Simulation summary

Crystal, Symmetry, Case, Method, Remark, Result
aminated monoclinic HfO2(001) covered with bridging NH2 (3.8 per nm²) and bridging OH (3.8 per nm²), -, "loss peak (mostly the scissor of NH2 bonded to two Hf) in the infrared difference spectrum (after less before, reacting groups only, field normal to the surface, 20 cm-1 line width) of the step N-H* + SiMe3(NMe2) → N-SiMe3* + HNMe2, cell covering 1.1 square nanometres", r²SCAN+rVV10, such values missed their lab check in r2SCAN+rVV10; the product may have lower forms, harmonic wavenumber 1558 cm-1
CHCHCC adsorbed on Ti5Si3(0001) exposing both Si and Ti atoms, -, -, rev-vdW-DF2, the program warned about an electronic state, net Bader charge on the adsorbate -2.67 e; work function change on adsorption (one adsorbate per 1.44 nm²) -0.06 eV; highest harmonic wavenumber of the adsorbate 3042 cm-1
H2O2* → OOH* + H* on Ir(111) precovered with 2.9 CH2CHCH2/nm², -, 1.03 nm² of surface per periodic cell, RPBE//rev-vdW-DF2, -, activation barrier from the adsorbed reactant 0.98 eV
amorphous oxide with a metal composition of In:Ga:Zn = 2:1:3, -, "O atom (bonded to 3 In and 1 Zn; to 3 In without the defect; 3.10 Å from the defect) at interstitial H (charge -1; as a hydroxyl; nearest metals Zn at 2.5 Å, Zn at 2.6 Å, In at 2.8 Å, Ga at 3.0 Å and In at 3.2 Å)", DFT-r2SCAN, "such values missed their lab check; a learned potential made the glass; it may ionize in a larger cell; metals trap two of the electrons, and in HSE06 such forms are almost never as stable as charge +1; includes a lasting rearrangement of the glass; the sign means little, as η is near 1", quadrupole coupling C_Q of ¹⁷O 2.20 MHz; field-gradient asymmetry η 0.92
P21/c monoclinic phase of HfO2 with Gd dopants at 12.5% of cation sites and charge-neutralizing O vacancies at 3.12% of sites, -, "on a (001) polar-phase template at -2% epitaxial strain, in its own energetically favored orientation, one Hf28Gd4O62 quasirandom configuration", DFT (LDA), not checked against measurements, energy relative to the polar Pca21 film -1.1 meV per formula unit
amorphous Ga2O3, -, "O atom (bonded to 3 Ga; 2.30 Å from the defect) at an O vacancy holding two H (charge 0; as two H on metals; the missing O was bonded to 3 Ga; nearest metals Ga at 1.7 Å, Ga at 2.1 Å, Ga at 2.9 Å, Ga at 3.2 Å and Ga at 3.5 Å)", DFT-r2SCAN, not checked against measurements; a learned potential made the glass; with the core hole its sign may differ, initial-state O 1s binding-energy shift (relative to its element's mean in the defect-free film) -0.22 eV; initial-state O 1s binding-energy shift (relative to the same atom without the defect) -0.08 eV
short-circuited W(110)/ZrO2(001)/W(110) capacitor with a polar Pca2_1 film, -, "8 cation planes thick, bcc W strained to fit the film, abrupt single-domain model, polarization counted from cubic fluorite, with 1 O removed for each outermost cation at its top interface", TASK on r²SCAN+rVV10 geometries, "not checked against measurements; such voltages were far off in lab checks, mostly with the wrong sign", "built-in voltage (top electron barrier minus bottom, at zero displacement field) -0.92 V"
tetragonal (P42/nmc) Hf0.75Zr0.25O2 with Al on 6.25% of the cation sites and compensating vacancies on 1.56% of the O sites, -, "stress-free, one quasi-random Hf23Zr7Al2O63 cell", DFT (LDA), "not checked against measurements; the tetragonal cell is distorted, and is tetragonal only on average", calculated band gap (counting any defect levels) 4.1 eV
bare amorphous InGaZnO4, -, "reaction SiCl4 → SiCl3* + Cl* (dissociative adsorption), 1.16 nm² cell", r²SCAN+rVV10, not checked against measurements; one patch of a glass that a learned potential made, "adsorption energy before reaction (negative if bound) -1.36 eV; reaction energy (from the separated reactants to the product) -3.00 eV; reaction energy (from the separated reactants to the product, at the best site found) -3.10 eV"
hydroxylated α-Al2O3(0001) surface with 15.3 bridging OH groups per nm², -, "band of the umbrella of CH3 bonded to C (one mode per cell) at the reacting site after the step O-SiMe3* + ZnEt2 → O-ZnEt* + SiMe3Et (earlier: SiMe3(NMe2) binds at O-H and loses NMe2 as HNMe2), cell covering 1.4 square nanometres", rev-vdW-DF2, such values missed their lab check in r2SCAN+rVV10; the product may have lower forms, harmonic wavenumber 1346 cm-1
clean Rh(111), -, "surface Rh atom (bonded to 9 Rh, and to Br of the adsorbate; level with the adsorbate-free surface's top heavy atom; one of 4 alike) beside intact adsorbed TiBr4, surface coverage 1.01 nm⁻²", RPBE ΔSCF on r²SCAN+rVV10 geometries, "its lab check passed, but had no case like this; partly dissociated, with a bond stretched by over 18%", "core-level Rh 3d5/2 binding energy (from the Fermi level, calibrated to one measured line) 306.84 eV; core-level Rh 3d5/2 binding-energy shift (relative to the substrate's own line) -0.38 eV"
hexagonal lanthanum(III) oxide, "P-3m1, No. 164", "Al-Y pair (Al_La–Y_La), charge +1, spin 1/2, about C1 symmetry, nucleus: La with 7 O at 2.35 to 2.69 Å, 2.6 Å from the atom with the most spin", DFT-HSE06, "a lower, rearranged state exists; the isotropic part lacks core polarization", isotropic ¹³⁹La hyperfine coupling a -27.5 MHz; axial ¹³⁹La hyperfine coupling b (A∥ = a + 2b) 4.97 MHz